Relaxed structures from a DFT study of Ge on Ga's site at the threading edge (a-type) dislocation in GaN (P63mc)

They can include metastable forms and reference structures, such as a clean host or a free molecule. Learned potentials proposed many of the starting structures, and made any amorphous part.

The defect in the dipole's cell (Ga339GeN340, charge +1), relaxed in r2SCAN:
680
Lattice="27.1075 0 -0.0001 1.6682 27.6389 -0.0003 0 0 10.3674" pbc="T T T"
Ga 19.48 0.196 0.001
Ga 22.838 0.232 0
Ga 16.117 0.288 0.001
Ga 26.237 0.38 0
Ga 12.714 0.485 0.001
Ga 2.539 0.553 0
Ga 5.941 0.695 0
Ga 9.312 0.67 0.001
Ga 7.632 3.458 -0.001
Ga 21.158 13.892 0
Ga 24.196 13.99 0.001
Ga 19.655 16.669 0.004
Ga 25.588 16.993 0.004
Ga 13.75 17.236 -0.001
Ga 10.704 17.378 -0.001
Ga 18.444 19.754 0.008
Ga 26.879 19.939 0.004
Ga 15.436 19.965 0.002
Ga 2.877 20.086 -0.001
Ga 12.339 20.104 0.001
Ga 6.031 20.169 -0.001
Ga 9.195 20.175 -0.001
Ga 24.724 22.533 0.009
Ga 17.553 22.572 0.011
Ga 28.116 22.722 0
Ga 14.186 22.768 0.002
Ga 7.614 22.909 -0.001
Ga 10.89 22.881 0
Ga 19.43 25.139 0.008
Ga 22.844 25.109 0.006
Ga 16.004 25.349 0.004
Ga 26.279 25.282 0.002
Ga 2.576 25.458 0.001
Ga 12.619 25.535 0.001
Ga 5.945 25.589 0
Ga 9.279 25.62 0
Ga 21.162 19.205 0.104
Ga 21.102 22.337 0.053
N 18.026 8.428 1.946
N 21.159 8.382 1.946
N 24.297 8.431 1.945
N 14.93 8.564 1.945
N 27.403 8.573 1.943
N 3.318 8.797 1.934
N 11.914 8.779 1.937
N 6.134 9.195 1.885
N 9.096 9.177 1.888
N 19.627 11.178 1.937
N 22.694 11.175 1.937
N 16.587 11.308 1.939
N 25.74 11.305 1.938
N 1.626 11.535 1.936
N 13.598 11.531 1.938
N 4.561 11.83 1.92
N 10.668 11.819 1.922
N 7.618 11.943 1.916
N 21.161 13.923 1.929
N 18.145 14.034 1.931
N 24.179 14.022 1.932
N 15.178 14.29 1.938
N 27.15 14.28 1.937
N 3.021 14.524 1.933
N 12.203 14.524 1.934
N 6.072 14.66 1.931
N 9.159 14.66 1.931
N 19.677 16.716 1.92
N 22.649 16.699 1.902
N 16.755 17.042 1.937
N 25.571 17.018 1.941
N 1.457 17.244 1.939
N 13.761 17.257 1.94
N 4.515 17.385 1.939
N 7.614 17.434 1.939
N 10.711 17.391 1.94
N 21.177 19.464 1.895
N 23.9 19.746 1.914
N 18.423 19.781 1.937
N 26.892 19.948 1.941
N 15.424 19.977 1.943
N 2.882 20.087 1.944
N 12.335 20.108 1.946
N 6.031 20.167 1.946
N 9.193 20.174 1.947
N 19.481 0.169 1.968
N 22.834 0.201 1.966
N 16.124 0.257 1.969
N 26.231 0.342 1.963
N 2.534 0.517 1.964
N 12.721 0.45 1.968
N 9.315 0.645 1.971
N 5.94 0.67 1.97
N 17.84 2.918 1.962
N 21.153 2.889 1.961
N 24.482 2.946 1.96
N 14.498 3.034 1.964
N 0.748 3.083 1.961
N 11.095 3.235 1.969
N 4.167 3.271 1.967
N 7.633 3.446 1.982
N 19.528 5.626 1.955
N 22.787 5.632 1.955
N 16.265 5.698 1.957
N 26.067 5.716 1.956
N 12.962 5.849 1.962
N 2.285 5.876 1.96
N 5.702 6.149 1.972
N 9.559 6.122 1.974
N 21.13 22.311 2.009
N 17.561 22.543 1.974
N 24.717 22.498 1.971
N 14.186 22.748 1.962
N 28.115 22.696 1.958
N 4.327 22.832 1.956
N 7.613 22.893 1.956
N 10.889 22.865 1.958
N 19.439 25.108 1.978
N 22.841 25.081 1.976
N 26.272 25.243 1.966
N 16.012 25.315 1.969
N 2.571 25.423 1.961
N 12.623 25.509 1.966
N 5.941 25.563 1.962
N 9.28 25.597 1.964
Ga 19.489 2.023 2.591
Ga 16.147 2.11 2.592
Ga 22.827 2.052 2.591
Ga 26.197 2.182 2.592
Ga 12.759 2.299 2.595
Ga 2.494 2.358 2.594
Ga 5.926 2.531 2.598
Ga 9.334 2.507 2.598
Ga 21.157 4.732 2.59
Ga 17.878 4.762 2.59
Ga 24.446 4.787 2.589
Ga 0.661 4.918 2.59
Ga 14.577 4.877 2.591
Ga 4.055 5.109 2.594
Ga 11.203 5.077 2.596
Ga 7.643 5.313 2.634
Ga 16.43 7.537 2.592
Ga 19.577 7.464 2.591
Ga 22.743 7.47 2.591
Ga 25.9 7.551 2.591
Ga 1.902 7.697 2.591
Ga 13.331 7.677 2.592
Ga 4.913 7.91 2.591
Ga 10.319 7.89 2.593
Ga 21.159 10.211 2.59
Ga 18.068 10.26 2.591
Ga 24.255 10.262 2.59
Ga 15.02 10.403 2.59
Ga 27.312 10.409 2.589
Ga 3.199 10.635 2.585
Ga 12.03 10.622 2.586
Ga 6.115 10.983 2.584
Ga 9.115 10.97 2.585
Ga 19.621 12.994 2.588
Ga 22.696 12.989 2.588
Ga 16.587 13.138 2.587
Ga 25.74 13.131 2.588
Ga 1.612 13.375 2.585
Ga 13.613 13.375 2.586
Ga 4.583 13.639 2.587
Ga 10.645 13.632 2.588
Ga 7.616 13.741 2.587
Ga 21.157 15.72 2.582
Ga 18.122 15.849 2.583
Ga 24.198 15.832 2.583
Ga 15.184 16.133 2.586
Ga 27.147 16.118 2.587
Ga 3.028 16.349 2.588
Ga 12.196 16.352 2.589
Ga 6.078 16.478 2.589
Ga 9.152 16.478 2.589
Ga 19.71 18.525 2.559
Ga 22.616 18.495 2.556
Ga 16.848 18.886 2.59
Ga 25.471 18.859 2.584
Ga 1.38 19.077 2.589
Ga 13.836 19.092 2.59
Ga 4.479 19.213 2.588
Ga 10.745 19.221 2.589
Ga 7.614 19.262 2.589
Ga 19.201 21.506 2.582
Ga 23.066 21.462 2.572
Ga 15.794 21.785 2.584
Ga 26.498 21.751 2.581
Ga 2.712 21.911 2.585
Ga 12.498 21.935 2.587
Ga 5.987 21.997 2.587
Ga 9.241 22.006 2.588
Ga 21.135 24.188 2.592
Ga 24.602 24.336 2.589
Ga 17.671 24.382 2.591
Ga 28.023 24.526 2.589
Ga 14.269 24.584 2.591
Ga 4.288 24.667 2.589
Ga 7.616 24.73 2.59
Ga 10.929 24.703 2.591
Ga 22.829 26.948 2.591
Ga 19.455 26.977 2.592
Ga 26.232 27.087 2.591
Ga 16.05 27.163 2.593
Ga 2.535 27.26 2.592
Ga 5.932 27.408 2.592
Ga 9.289 27.446 2.593
Ga 12.649 27.357 2.593
Ga 7.61 8.458 2.715
N 21.158 4.747 4.548
N 17.882 4.776 4.549
N 24.443 4.806 4.547
N 0.654 4.941 4.548
N 16.439 7.533 4.537
N 19.58 7.467 4.538
N 22.741 7.474 4.538
N 25.891 7.552 4.535
N 1.881 7.689 4.53
N 13.35 7.664 4.532
N 4.875 7.884 4.519
N 10.354 7.862 4.522
N 7.608 8.161 4.507
N 21.16 10.207 4.532
N 18.065 10.252 4.532
N 24.259 10.255 4.531
N 15.014 10.385 4.531
N 27.317 10.395 4.53
N 3.206 10.618 4.525
N 12.022 10.601 4.528
N 6.129 10.941 4.502
N 9.099 10.926 4.504
N 19.617 12.984 4.525
N 22.702 12.981 4.525
N 16.573 13.118 4.526
N 25.752 13.116 4.526
N 1.625 13.356 4.528
N 13.598 13.353 4.529
N 4.596 13.617 4.52
N 10.63 13.608 4.521
N 7.615 13.721 4.516
N 21.161 15.705 4.516
N 18.108 15.825 4.516
N 24.21 15.814 4.519
N 15.177 16.111 4.53
N 27.15 16.101 4.529
N 3.035 16.333 4.529
N 12.188 16.334 4.53
N 6.08 16.466 4.528
N 9.148 16.465 4.528
N 22.639 18.448 4.475
N 19.677 18.474 4.48
N 25.456 18.841 4.531
N 16.859 18.864 4.532
N 1.37 19.064 4.537
N 13.843 19.078 4.538
N 4.475 19.208 4.537
N 10.747 19.213 4.538
N 7.614 19.258 4.537
N 2.703 21.922 4.549
N 5.984 22.007 4.547
N 9.243 22.014 4.548
N 19.49 2.042 4.556
N 16.147 2.132 4.557
N 22.828 2.074 4.554
N 26.197 2.212 4.553
N 12.757 2.327 4.56
N 2.494 2.391 4.557
N 9.331 2.53 4.569
N 5.927 2.555 4.568
N 14.584 4.894 4.551
N 4.048 5.136 4.558
N 11.207 5.101 4.56
N 7.638 5.324 4.593
N 19.216 21.518 4.572
N 23.073 21.47 4.569
N 15.809 21.792 4.557
N 26.485 21.76 4.554
N 12.507 21.943 4.551
N 21.135 24.191 4.576
N 17.673 24.406 4.563
N 24.6 24.361 4.56
N 14.271 24.607 4.557
N 28.02 24.553 4.554
N 4.287 24.691 4.553
N 7.617 24.75 4.553
N 10.93 24.722 4.554
N 19.455 26.994 4.563
N 22.829 26.964 4.562
N 26.233 27.117 4.556
N 16.048 27.191 4.56
N 2.536 27.293 4.555
N 5.934 27.435 4.558
N 12.646 27.383 4.56
N 9.289 27.469 4.56
Ga 19.48 0.196 5.185
Ga 22.838 0.233 5.184
Ga 16.117 0.288 5.185
Ga 26.237 0.38 5.184
Ga 12.715 0.484 5.185
Ga 2.539 0.554 5.184
Ga 5.941 0.695 5.184
Ga 9.312 0.67 5.184
Ga 17.839 2.939 5.182
Ga 21.154 2.91 5.181
Ga 24.485 2.973 5.181
Ga 0.749 3.115 5.18
Ga 14.496 3.061 5.181
Ga 4.168 3.306 5.181
Ga 11.093 3.267 5.182
Ga 7.632 3.458 5.183
Ga 19.53 5.634 5.179
Ga 22.787 5.642 5.178
Ga 16.268 5.706 5.178
Ga 26.064 5.727 5.176
Ga 2.28 5.888 5.171
Ga 12.968 5.858 5.173
Ga 9.556 6.146 5.17
Ga 5.704 6.178 5.169
Ga 18.026 8.419 5.181
Ga 21.159 8.376 5.18
Ga 24.297 8.423 5.18
Ga 14.933 8.547 5.181
Ga 27.401 8.558 5.18
Ga 3.311 8.774 5.178
Ga 11.92 8.754 5.18
Ga 6.165 9.138 5.156
Ga 9.063 9.118 5.158
Ga 19.622 11.159 5.181
Ga 22.699 11.156 5.181
Ga 16.574 11.286 5.181
Ga 25.752 11.284 5.18
Ga 1.639 11.511 5.177
Ga 13.585 11.505 5.178
Ga 4.582 11.8 5.173
Ga 10.646 11.788 5.174
Ga 7.618 11.917 5.171
Ga 21.159 13.895 5.178
Ga 18.126 14.006 5.18
Ga 24.195 13.993 5.178
Ga 15.157 14.262 5.178
Ga 27.171 14.254 5.178
Ga 3.041 14.501 5.179
Ga 12.183 14.5 5.179
Ga 6.08 14.644 5.178
Ga 9.151 14.643 5.178
Ga 19.656 16.671 5.175
Ga 22.662 16.661 5.166
Ga 16.738 17.017 5.18
Ga 25.587 16.996 5.176
Ga 1.471 17.225 5.182
Ga 13.749 17.236 5.182
Ga 4.523 17.374 5.182
Ga 7.615 17.426 5.181
Ga 10.704 17.378 5.183
Ga 23.871 19.728 5.163
Ga 18.442 19.757 5.181
Ga 26.882 19.942 5.18
Ga 15.434 19.966 5.185
Ga 2.879 20.087 5.182
Ga 12.339 20.104 5.184
Ga 6.032 20.169 5.183
Ga 9.195 20.175 5.183
Ga 21.107 22.337 5.225
Ga 24.723 22.529 5.181
Ga 17.555 22.572 5.19
Ga 28.116 22.723 5.182
Ga 14.187 22.768 5.184
Ga 4.329 22.853 5.182
Ga 7.614 22.909 5.182
Ga 10.89 22.881 5.183
Ga 19.43 25.139 5.191
Ga 22.845 25.11 5.19
Ga 16.004 25.349 5.187
Ga 26.279 25.282 5.185
Ga 2.576 25.459 5.184
Ga 12.619 25.535 5.185
Ga 5.945 25.59 5.183
Ga 9.28 25.62 5.184
Ga 21.161 19.199 5.278
N 26.23 0.34 7.147
N 2.534 0.517 7.148
N 17.84 2.917 7.146
N 21.153 2.888 7.144
N 24.482 2.945 7.144
N 14.499 3.033 7.148
N 0.748 3.082 7.145
N 19.528 5.626 7.139
N 22.787 5.632 7.138
N 16.265 5.698 7.141
N 26.067 5.716 7.14
N 12.963 5.849 7.146
N 2.285 5.876 7.144
N 18.027 8.429 7.13
N 21.159 8.383 7.129
N 24.297 8.432 7.129
N 14.931 8.564 7.129
N 27.402 8.574 7.127
N 3.318 8.797 7.118
N 11.914 8.779 7.121
N 6.134 9.195 7.069
N 9.096 9.177 7.072
N 19.63 11.181 7.121
N 22.694 11.178 7.121
N 16.588 11.308 7.122
N 25.737 11.309 7.121
N 1.625 11.535 7.12
N 13.599 11.532 7.122
N 4.56 11.83 7.104
N 10.668 11.819 7.106
N 7.618 11.943 7.1
N 21.168 13.932 7.109
N 18.146 14.032 7.114
N 24.172 14.032 7.113
N 15.179 14.29 7.122
N 27.149 14.28 7.12
N 3.02 14.525 7.117
N 12.203 14.524 7.118
N 6.071 14.661 7.115
N 9.159 14.66 7.115
N 19.675 16.708 7.095
N 22.656 16.749 7.119
N 16.758 17.043 7.122
N 25.572 17.013 7.118
N 1.456 17.245 7.122
N 13.763 17.257 7.123
N 4.514 17.386 7.123
N 7.614 17.434 7.123
N 10.711 17.391 7.124
N 21.184 19.384 7.107
N 23.871 19.697 7.136
N 18.438 19.782 7.115
N 26.883 19.949 7.121
N 15.426 19.979 7.125
N 2.879 20.088 7.127
N 12.336 20.108 7.13
N 6.031 20.166 7.13
N 9.193 20.174 7.13
N 24.714 22.481 7.149
N 14.185 22.749 7.145
N 28.114 22.694 7.142
N 4.327 22.832 7.139
N 7.612 22.892 7.14
N 10.889 22.865 7.141
N 26.27 25.238 7.149
N 2.57 25.422 7.145
N 12.623 25.509 7.149
N 5.941 25.563 7.146
N 9.28 25.597 7.148
N 19.481 0.167 7.152
N 22.833 0.198 7.15
N 16.125 0.255 7.153
N 12.722 0.45 7.152
N 9.315 0.645 7.155
N 5.94 0.67 7.154
N 11.096 3.235 7.153
N 4.167 3.271 7.151
N 7.633 3.446 7.165
N 5.702 6.149 7.155
N 9.559 6.122 7.157
N 21.137 22.292 7.187
N 17.557 22.543 7.155
N 19.441 25.103 7.162
N 22.841 25.073 7.161
N 16.012 25.315 7.153
Ge 22.606 18.506 7.737
Ga 19.49 2.022 7.775
Ga 16.147 2.109 7.776
Ga 22.826 2.05 7.775
Ga 26.197 2.18 7.775
Ga 12.759 2.299 7.778
Ga 2.494 2.358 7.778
Ga 5.925 2.531 7.781
Ga 9.333 2.507 7.782
Ga 21.157 4.731 7.774
Ga 17.879 4.761 7.774
Ga 24.445 4.787 7.773
Ga 0.661 4.918 7.774
Ga 14.578 4.877 7.774
Ga 4.055 5.109 7.778
Ga 11.203 5.077 7.78
Ga 7.643 5.313 7.818
Ga 16.43 7.537 7.775
Ga 19.577 7.464 7.775
Ga 22.743 7.47 7.774
Ga 25.899 7.551 7.774
Ga 1.901 7.698 7.775
Ga 13.331 7.677 7.776
Ga 4.913 7.91 7.774
Ga 10.319 7.89 7.776
Ga 21.16 10.211 7.774
Ga 18.069 10.262 7.774
Ga 24.255 10.262 7.774
Ga 15.02 10.403 7.774
Ga 27.31 10.41 7.773
Ga 3.199 10.636 7.769
Ga 12.03 10.622 7.77
Ga 6.115 10.983 7.768
Ga 9.115 10.97 7.769
Ga 19.624 12.996 7.771
Ga 22.696 12.99 7.774
Ga 16.587 13.136 7.771
Ga 25.737 13.133 7.771
Ga 1.612 13.374 7.769
Ga 13.614 13.376 7.77
Ga 4.582 13.639 7.771
Ga 10.646 13.632 7.771
Ga 7.616 13.742 7.771
Ga 21.144 15.718 7.774
Ga 18.118 15.843 7.767
Ga 24.215 15.829 7.777
Ga 15.185 16.134 7.77
Ga 27.151 16.115 7.771
Ga 3.029 16.35 7.772
Ga 12.197 16.352 7.773
Ga 6.078 16.478 7.772
Ga 9.152 16.478 7.773
Ga 19.674 18.498 7.762
Ga 25.497 18.84 7.78
Ga 16.848 18.889 7.772
Ga 1.38 19.078 7.772
Ga 13.837 19.092 7.774
Ga 4.479 19.214 7.772
Ga 10.745 19.221 7.773
Ga 7.614 19.262 7.772
Ga 19.179 21.514 7.776
Ga 23.061 21.507 7.771
Ga 15.79 21.787 7.77
Ga 26.502 21.75 7.77
Ga 2.712 21.912 7.77
Ga 12.497 21.936 7.771
Ga 5.987 21.997 7.771
Ga 9.241 22.006 7.772
Ga 21.134 24.181 7.775
Ga 24.603 24.33 7.771
Ga 17.669 24.383 7.776
Ga 28.024 24.525 7.773
Ga 14.269 24.585 7.775
Ga 4.288 24.667 7.773
Ga 7.616 24.73 7.774
Ga 10.929 24.703 7.774
Ga 22.829 26.945 7.775
Ga 19.456 26.974 7.776
Ga 26.231 27.084 7.775
Ga 16.05 27.163 7.777
Ga 2.535 27.26 7.775
Ga 5.932 27.408 7.776
Ga 9.289 27.446 7.776
Ga 12.649 27.357 7.777
Ga 7.61 8.459 7.899
N 22.634 18.445 9.595
N 19.49 2.041 9.739
N 16.147 2.132 9.74
N 22.828 2.074 9.738
N 26.197 2.212 9.736
N 12.757 2.327 9.744
N 2.494 2.391 9.741
N 21.158 4.747 9.731
N 17.882 4.776 9.732
N 24.443 4.806 9.731
N 0.654 4.941 9.732
N 14.584 4.894 9.735
N 4.048 5.136 9.742
N 11.207 5.101 9.744
N 16.439 7.533 9.72
N 19.58 7.467 9.722
N 22.741 7.474 9.721
N 25.891 7.552 9.719
N 1.881 7.688 9.713
N 13.35 7.664 9.716
N 4.875 7.884 9.703
N 10.354 7.862 9.706
N 7.608 8.161 9.691
N 21.16 10.207 9.715
N 18.065 10.251 9.715
N 24.259 10.255 9.715
N 15.014 10.385 9.715
N 27.317 10.395 9.713
N 3.206 10.618 9.709
N 12.022 10.601 9.711
N 6.129 10.941 9.685
N 9.099 10.926 9.688
N 19.618 12.984 9.707
N 22.702 12.982 9.709
N 16.573 13.118 9.71
N 25.752 13.116 9.708
N 1.625 13.356 9.712
N 13.599 13.353 9.713
N 4.596 13.617 9.704
N 10.63 13.608 9.705
N 7.615 13.721 9.7
N 21.155 15.701 9.694
N 18.11 15.825 9.699
N 24.214 15.811 9.7
N 15.178 16.111 9.713
N 27.149 16.101 9.713
N 3.034 16.333 9.713
N 12.188 16.334 9.714
N 6.08 16.466 9.712
N 9.148 16.465 9.712
N 19.679 18.467 9.669
N 25.453 18.834 9.714
N 16.863 18.865 9.713
N 1.367 19.064 9.719
N 13.844 19.077 9.721
N 4.474 19.208 9.721
N 10.748 19.213 9.722
N 7.613 19.258 9.721
N 23.067 21.477 9.747
N 15.807 21.792 9.741
N 26.483 21.757 9.739
N 2.703 21.921 9.733
N 12.506 21.943 9.734
N 5.984 22.007 9.731
N 9.243 22.014 9.731
N 17.672 24.406 9.746
N 24.6 24.359 9.741
N 14.271 24.607 9.741
N 28.02 24.552 9.737
N 4.287 24.69 9.736
N 7.617 24.75 9.737
N 10.93 24.722 9.738
N 19.455 26.994 9.747
N 22.829 26.964 9.746
N 26.233 27.116 9.739
N 16.048 27.191 9.743
N 2.536 27.293 9.739
N 5.934 27.435 9.742
N 12.646 27.383 9.744
N 9.289 27.469 9.743
N 9.331 2.53 9.752
N 5.927 2.555 9.752
N 7.638 5.324 9.777
N 19.208 21.519 9.757
N 21.133 24.188 9.757
Ga 6.165 9.138 10.34
Ga 9.063 9.118 10.342
Ga 17.839 2.939 10.365
Ga 21.154 2.91 10.365
Ga 24.485 2.973 10.364
Ga 0.749 3.114 10.364
Ga 14.496 3.061 10.365
Ga 4.168 3.306 10.364
Ga 11.092 3.268 10.365
Ga 19.53 5.634 10.363
Ga 22.787 5.642 10.362
Ga 16.268 5.706 10.361
Ga 26.064 5.727 10.36
Ga 2.28 5.888 10.355
Ga 12.968 5.858 10.357
Ga 9.556 6.146 10.354
Ga 5.704 6.178 10.352
Ga 18.026 8.419 10.364
Ga 21.159 8.375 10.364
Ga 24.297 8.422 10.364
Ga 14.933 8.547 10.365
Ga 27.401 8.558 10.363
Ga 3.311 8.774 10.362
Ga 11.92 8.755 10.363
Ga 19.621 11.159 10.365
Ga 22.699 11.156 10.366
Ga 16.574 11.286 10.365
Ga 25.752 11.283 10.364
Ga 1.639 11.51 10.361
Ga 13.585 11.505 10.362
Ga 4.582 11.8 10.357
Ga 10.646 11.788 10.358
Ga 7.618 11.917 10.355
Ga 18.126 14.005 10.365
Ga 15.157 14.262 10.362
Ga 27.171 14.253 10.362
Ga 3.041 14.501 10.363
Ga 12.183 14.5 10.363
Ga 6.08 14.644 10.362
Ga 9.151 14.643 10.362
Ga 22.661 16.641 10.359
Ga 16.739 17.017 10.363
Ga 1.47 17.225 10.366
Ga 4.522 17.374 10.366
Ga 7.615 17.426 10.365
Ga 23.876 19.741 10.357
Ga 4.329 22.852 10.366
